## bare Ru(0001), inhibitor layer of FC6H4NH2 (bound by FC6H4NH2 → C6H5NF* + ½ H2), 1.57 nm² cell
RPBE//r2SCAN+rVV10 results
remark: r2SCAN+rVV10 missed its lab check on layers' densities and losses
saturation coverage (until sites run out or further molecules gain over 2.0 eV less than the first): 3.2 molecules per nm²

## dissociative attachment of a free electron to MoCl(CO)₅ (gas phase, products Mo(CO)₅⁻ and Cl)
B2GP-PLYP-D3(BJ)//ωB97X-D3(BJ) results
remark: not checked against measurements
thermochemical threshold energy at 0 K: 0.52 eV

## amorphous InGaZnO$_{4}$ generated with a cooling rate of 270 K/ps, O atom (bonded to 1 In and 2 Ga; 2.72 Å from the defect) at interstitial H (charge -1; as H on metal; nearest metals Ga at 1.6 Å, Ga at 2.2 Å, In at 2.2 Å, Ga at 2.8 Å and Zn at 3.0 Å)
HSE06 on r2SCAN geometries results
remark: such values missed their lab check; a learned potential made the glass; usually not the lowest form at this charge
quadrupole coupling C_Q of ¹⁷O: 5.49 MHz

## Cu2O(100) with 5.6 bridging OH per nm² (a model of copper's native oxide), inhibitor layer of butylphosphonic acid (bound by BuPO3H2 + OH* → PC4H10O3* + H2O), 1.43 nm² cell
rev-vdW-DF2//r2SCAN+rVV10 results
remark: r2SCAN+rVV10 missed its lab check on layers' densities and losses
saturation coverage (until sites run out or further molecules gain over 1.0 eV less than the first): 5.6 molecules per nm²

## neutral As atom interacting with a neutral Ru atom in vacuum, lowest-lying state found, unrestricted orbitals
scalar-relativistic r2SCAN results
net number of unpaired spins (0.8 Å apart): 3
net number of unpaired spins (0.9 Å apart): 3
net number of unpaired spins (1 Å apart): 3
net number of unpaired spins (1.1 Å apart): 1
net number of unpaired spins (1.2 Å apart): 1
net number of unpaired spins (1.3 Å apart): 1

## zinc-blende SiGe (F-43m), interstitial B, an ordered alloy, charge 0, spin 1/2, about Cs symmetry, nucleus: B with 2 Si at 1.95 to 1.96 Å and 1 Ge at 1.98 Å, part of the defect, 1.98 Å from the atom with the most spin
HSE06 results
remark: this charge is never the stable one; rough, as it's sensitive to the k-mesh; in a test radical the isotropic part was over 25% off the all-electron value
isotropic ¹¹B hyperfine coupling a: 0.41 MHz
axial ¹¹B hyperfine coupling b (A∥ = a + 2b): 1.60 MHz

## diamond cubic elemental silicon, Ge–C defect pair (Ge$_\text{Si}$–C$_\text{i}$), charge 0, atom: Si with 1 C at 1.80 Å, 2 Si at 2.32 Å and 1 Ge at 2.50 Å, 1.8 Å from the defect
HSE06 ΔSCF on r2SCAN geometries results
remark: such values missed their lab check; one k-point can split like atoms by about 0.3 eV; the frozen core may make Si's shifts 10 to 20% too large
core-level Si 2p binding-energy shift (relative to the perfect crystal): 0.21 eV

## β-Ga2O3 (C2/m) with W on 4.17% of the Ga sites (1.6×10²¹ cm⁻³), periodic array of neutral dopants, site beside 6 O, at the undoped r2SCAN lattice, site symmetry m, no spin-orbit coupling
HSE06 on r2SCAN geometries results
remark: not checked against measurements; one dopant per cell can't show mixed charge states
number of free carriers per dopant in the host's bands: 0.00

## coincidence interface of Ru(0001) with N-terminated wurtzite AlN(000-1), near-coincidence 4:3 cell, rotated through 30°, AlN layer under 0.5% and 0.5% in-plane strain
PBEsol results
remark: not checked against measurements; an idealized interface; its electronic or magnetic state is unsure
work of cleaving inside the Ru, leaving its interfacial layer attached: 6.00 J/m²

## N on O's site in amorphous In2O3, at an O site originally bonded to In at 2.04 Å, In at 2.05 Å, In at 2.10 Å
DD-PBE0 results
remark: a learned potential made the glass; not checked against measurements, and a related check on crystals missed; a single hole may be bound too weakly; one site in one model; may include the glass's own relaxation
effective correlation energy U: -0.59 eV

## dissociative ionization of gaseous ZrCl$_{2}$(OH)$_{2}$ to ZrCl$_{2}$(OH)⁺ + OH + 2e⁻ by electron impact
ωB97M-V//ωB97X-D3(BJ) results
remark: not checked against measurements
thermochemical threshold energy at 0 K: 12.78 eV

## surface-bound CH$_{3}$C on the (111) facet of molybdenum, in-plane cell area 1.2 nm²
r2SCAN+rVV10//rev-vdW-DF2 results
remark: at best metastable in rev-vdW-DF2
mean formation energy per adsorbate (10.0 per nm², against CH4(g) and H2(g)): 1.83 eV
mean formation energy per adsorbate (10.8 per nm², against CH4(g) and H2(g)): 2.00 eV

## Ir(CH2CHCH2)3 adsorbed on Si-terminated IrSi(011) (axes b < a < c)
RPBE//rev-vdW-DF2 results
remark: the same calculation in rev-vdW-DF2 missed its lab check
adsorption energy (negative if bound): -0.66 eV
formation energy (against Ir(s), CH4(g) and H2(g)): 11.09 eV

## hydroxylated α-Al$_{2}$O$_{3}$(0001) with a bridging OH density of 15.3 nm⁻², band of the umbrella of CH3 bonded to N (2 modes per cell) at the reacting site after the step O-H* + SiMe2(NMe2)2 → O-SiMe2(NMe2)* + HNMe2, in-plane cell area of 1.4 nm²
r2SCAN+rVV10 results
remark: not checked against measurements; the product may have lower forms
infrared intensity (per cell, field normal to the surface): 0.4 km/mol

## clean rutile TiO$_{2}$(110) surface, reaction Ti(hfac)2* + Hhfac(g) → Ti(hfac)3* + H* (on O) at a top Ti atom (originally bonded to 5 O), surface area of 1.15 nm² per cell
rev-vdW-DF2//r2SCAN+rVV10 results
remark: not checked against measurements; a state may be metastable; crowded by its periodic images; sensitive to the slab's thickness
reaction energy of the ligand's uptake: -0.44 eV

## wurtzite-structure AlN with 8.33% of its cation sites occupied by B, (0001) layer biaxially strained by -1%, one quasi-random Al$_{44}$B$_{4}$N$_{48}$ structure, one polar domain
PBEsol results
remark: not checked against measurements
elastic constant C11: 414 GPa
elastic constant C12: 155 GPa
elastic constant C13: 113 GPa
elastic constant C33: 395 GPa
elastic constant C44: 113 GPa

## gaseous InCl2(NEt2), name: dichloro(diethylamido)indium
B2GP-PLYP-D3(BJ)//ωB97X-D3(BJ) results
remark: not checked against measurements
vertical ionization energy: 8.42 eV
vertical electron affinity: 0.34 eV
adiabatic electron affinity: 1.75 eV
anion vertical detachment energy: 2.57 eV

## 4H-SiC(0001) with one Si–H bond at every outermost Si atom, band of the bend of SiH bonded to three C (10 modes per cell) at the reacting site before the step Si-H* + MoO2Cl2 → Si-MoO2Cl* + HCl, in-plane cell area of 1.0 nm²
PBEsol results
remark: not checked against measurements
infrared intensity (per cell, field normal to the surface): 0.0 km/mol

## ilmenite-type PbHfO3, stress-free
r2SCAN+rVV10 results
remark: not checked against measurements; the ilmenite-type cell's phonons weren't tested
energy relative to the perovskite phase: 329.1 meV per formula unit

## amorphous SiO2 with one OH group to six Si (modelled as Si36O75H6), reaction Si-OH + H2 → Si-H + H2O of one molecule with one Si-OH bond, at one 1.61 Å bond picked as typical, with the attacked Si bonded to 4 O, and the leaving O to 1 H and 1 Si at an angle of 127° to the bond, in the product
r2SCAN+rVV10 results
remark: the glass is a bond-switching model
Bader charge of the attacked Si: 3.12 e
Bader charge of the molecule's attacking H: -0.65 e

## asymmetric 40.5° grain boundary (5 -14 3)/(-5 -13 6) (Σ23) in bcc Nb
PBEsol results
remark: not checked against measurements; may depend on the cell's size
grain boundary energy: 1.26 J/m²

## Ta-for-Co substitution at the Σ11 (113)[1-10] symmetric tilt grain boundary in cubic fluorite-type CoSi$_{2}$, area per solute atom of 0.94 nm²
r²SCAN results
remark: not checked against measurements; the host has moments that may be an artifact; the fracture surfaces are metastable
Rice-Wang change in the work of separation per solute atom (negative if embrittling) (solute left where the cleavage finds it): 0.53 eV
change in the work of separation per area (solute left where the cleavage finds it): 0.09 J/m²
free-surface segregation energy from a substitutional site in bulk CoSi2 (negative if bound) (solute left where the cleavage finds it): -1.23 eV

## non-polar orthorhombic (Pbcn) HfO2 with Ti on 6.25% of the cation sites, clamped to the polar phase's (001) plane at -3% biaxial strain, in its own lowest orientation, one quasi-random Hf30Ti2O64 cell
r2SCAN+rVV10 results
remark: not checked against measurements
energy relative to the polar Pca21 film: -28.3 meV per formula unit

## gas-phase ion-pair formation e⁻ + ZnMe(CH2SiMe3) → Zn(CH2SiMe3)⁺ + CH3⁻ + e⁻
r2SCAN-D4//ωB97X-D3(BJ) results
remark: not checked against measurements
thermochemical threshold energy at 0 K: 10.00 eV